DFT results

## C₆HI₂N₃O₆ [C2, No. 5], at a pressure of 1.5 GPa
PET-OMat-S+D3(BJ) (machine-learned potential) results
volume: 13.3 Å^3/atom

## SrHgS₂O₈ [R3̄, No. 148]
r²SCAN results
volume: 12.8 Å^3/atom

## AgAl₂S₄ [P4̄2m, No. 111]
LDA results
volume: 20.5 Å^3/atom

## Sr₃Mg₂Bi₄ [C2/m, No. 12]
MACE-MPA-0 (machine-learned potential) results
volume: 34.3 Å^3/atom